Calculated properties

A substitutional W impurity at the Sr site (WSr) (site 1 of 2) in trigonal Ru2Sr3LiO9 in P-3 (1 in 9) was studied in DFT (r2SCAN) (remark: doubtful: the cell's symmetry or starting geometry may have kept it from a lower structure), where its substitutional energy equals 4.60 eV.
Within DFT (LDA), the (010) surface plane of orthorhombic TlLi2Cl3 in Immm (7.7 Å film) is found to have a conduction band minimum below the vacuum level of 3.43 eV.
A substitutional B impurity at the Si site (BSi) (site 1 of 3) in tetragonal ordered Sn0.4Si0.6 in I-4m2 (16.7% B) was studied in r2SCAN+rVV10, where its theoretical energy separation between the highest filled and lowest empty states equals 0.000 eV.
Within hybrid DFT (HSE06), the (010) surface plane of monoclinic AlCdCuS3 in Cm (7.6 Å film) is found to have a theoretical band gap E_g of 2.73 eV.
Within mBEEF, the (110) surface plane of cubic InPdPtZr in F-43m (9.3 Å film) is found to have a WF of 4.13 eV.
Within HISS, the (110) surface plane of tetragonal ordered MgSe0.5Te0.5 in I-42d (8.8 Å film) is found to have a theoretical band gap E_g of 3.74 eV.
The (001) surface plane of tetragonal Bi2NiO6 in P4_2/mnm (19.5 Å film) was studied in DFT (r2SCAN) (remark: doubtful), where its WF equals 5.39 eV.
Within GW (G0W0 from r2SCAN), the (11-20) surface plane of rhombohedral AgKF6 in R-3m (7.7 Å film) is found to have a theoretical band gap E_g of 6.32 eV.
A substitutional N impurity at the O site (NO) in rhombohedral TaLaBa2O6 in R-3 (1 in 18) was studied in DD-PBE0, where its theoretical width of the largest electronic gap close to E_F equals 2.585 eV, its theoretical energy separation between the highest filled and lowest empty states equals 2.585 eV, its total magnetic moment per cell equals 1 μB and its largest local spin magnetic moment μ_spin equals 0.698 μB.
Within PET-OMat-S (machine-learned potential), Zr5C4N in Immm is found to have a VRH shear modulus G of 159.2 GPa, a polycrystalline Young's modulus (Hill) of 384.0 GPa, a maximum phonon frequency at Γ (simulation cell) of 596.0 cm-1, a Poisson's ratio (Voigt–Reuss–Hill average) of 0.206, a longitudinal sound speed in the polycrystalline material of 8.023 km s⁻¹ and a polycrystalline transverse sound velocity of 4.884 km s⁻¹.
Within optPBE-vdW, rhombohedral ZnBe3Te3S in R3m is found to have an elastic Debye temperature θ_D of 326.5 K.
half-Heusler IrTaGe was studied in r2SCAN+D3(BJ), where its hole eff. mass (directional harmonic avg.) equals 0.637 m_0.
Within TM, the (100) surface of Ba2Sr4Bi3O2 in I4/mmm (7.6 Å film) is found to have a DOS within ~0.2 eV of E_F of 0.636 states/eV per atom.
Ta substituting for Zr in ZrNbW4 in F-43m (1 in 4) was studied in SCAN (remark: doubtful: it includes the strain energy of another functional's geometry), where its substitutional energy equals 0.82 eV.
Te substituting for Se (site 2 of 4) in MgCd5Se6 in R3 (1 in 12) was studied in r2SCAN0, where its theoretical width of the largest electronic gap close to E_F equals 2.701 eV and its theoretical energy separation between the highest filled and lowest empty states equals 2.701 eV.
Within PET-MAD-S 1.6 (machine-learned potential), tetragonal Mo5Ta2 in I4/mmm is found to have a bulk modulus of 178 GPa.